Computed values

## 2H-tungsten disulfide [P63/mmc], substitutional Li on the W site (Li_W)
DD-RSH-CAM results
highest stable charge: 0.00 e
lowest stable charge: -2 e

## ferroelectric lithium niobate, substitutional Zn on the Nb site (Zn_Nb)
HSE06 hybrid DFT results
remark: a charge may not be stable; the carriers may be the host's own; a further charge may be stable
highest stable charge: 3 e

## α-arsenic tritelluride [C2/m], Si interstitial (Si_i)
DD-RSH-CAM results
remark: a lower state may be missing; a further charge may be stable; this method missed its lab check
highest stable charge: 2 e

## α-calcium fluoride, Na interstitial (Na_i)
r2SCAN with HSE06 band edges results
remark: a lower state may be missing; a further charge may be stable
highest stable charge: 1 e
lowest stable charge: 0.00 e

## rutile tin dioxide [P42/mnm], Na interstitial (Na_i)
DD-RSH-CAM results
remark: a lower state may be missing; this method missed its lab check
highest stable charge: 1 e
lowest stable charge: 0.00 e

## ferroelectric lithium tantalate [R3c], substitutional Zr on the Li site (Zr_Li)
HSE06 hybrid DFT results
remark: a further charge may be stable
highest stable charge: 3 e
lowest stable charge: 0.00 e

## ordered In0.125Al0.875N [Cm], substitutional Co on the Al site (Co_Al), ordered-alloy cell, site 4b, N coordination number 4, mean interatomic distance to these N atoms 1.89 Å
DD-RSH-CAM results
remark: this method missed its lab check
highest stable charge: 1 e
lowest stable charge: -1 e

## zinc-blende GaAs [F-43m], Pd on Ga's site
r2SCAN with HSE06 band edges results
remark: a lower state may be missing; a further charge may be stable
highest stable charge: 0.00 e

## zinc-blende CdS [F-43m], interstitial Cr
DD-RSH-CAM results
remark: a lower state may be missing; a further charge may be stable; this method missed its lab check
highest stable charge: 2 e
lowest stable charge: 0.00 e

## Sb on Se's site in free-standing monolayer InSe
dielectric-dependent range-separated hybrid r2SCAN results
highest stable charge: 1 e
lowest stable charge: -1 e

## h-boron nitride [P63/mmc], substitutional Fe on the B site (Fe_B)
HSE06 hybrid DFT results
remark: this method missed its lab check
highest stable charge: 1 e

## cubic scandia [Ia-3], substitutional H on the O site (H_O)
HSE06 hybrid DFT results
remark: this method missed its lab check
highest stable charge: 1 e
lowest stable charge: -1 e